| Compound | Space group | System | Functional | Substitutional energy [eV] |
|---|---|---|---|---|
| B1 zirconium monocarbide | - | cadmium-on-zirconium substitution (Cd$_{Zr}$), 1 of 16 replaced | r²SCAN+D3(BJ)-ATM | 6.8 |
| rhombohedral Mn$_3$GeC | R$\bar{3}$m, No. 166 | lead-on-germanium substitution (Pb$_{Ge}$), 1 of 7 replaced | DFT (r2SCAN) | 0.5 |